{"compound": "GaFe15Ge4", "space_group": "P4/mmm, tetragonal", "method": "r2SCAN", "N_3d(E_F) of Fe in states/(eV·Fe atom)": 0.34, "N_4s(E_F) of Ga in states/(eV·Ga atom)": 0.026, "N_4p(E_F) of Ga in states/(eV·Ga atom)": 0.27, "N_4s(E_F) of Ge in states/(eV·Ge atom)": 0.039, "N_4p(E_F) of Ge in states/(eV·Ge atom)": 0.33}
{"compound": "InPt6Ti", "space_group": "P4/mmm, tetragonal", "method": "r2SCAN", "N_3d(E_F) of Ti in states/(eV·Ti atom)": 0.30, "N_5d(E_F) of Pt in states/(eV·Pt atom)": 0.57, "N_5s(E_F) of In in states/(eV·In atom)": 0.033, "N_5p(E_F) of In in states/(eV·In atom)": 0.12}
{"compound": "UCrAgS4", "space_group": "Imma, orthorhombic", "method": "r2SCAN", "N_4d(E_F) of Ag in states/(eV·Ag atom)": 0.004, "N_3d(E_F) of Cr in states/(eV·Cr atom)": 0.025, "N_6d(E_F) of U in states/(eV·U atom)": 0.003, "N_5f(E_F) of U in states/(eV·U atom)": 0.29, "N_3p(E_F) of S in states/(eV·S atom)": 0.016}
{"compound": "RuTaB", "space_group": "Pbam, orthorhombic", "method": "r2SCAN", "N_5d(E_F) of Ta in states/(eV·Ta atom)": 0.64, "N_4d(E_F) of Ru in states/(eV·Ru atom)": 0.70, "N_2p(E_F) of B in states/(eV·B atom)": 0.11}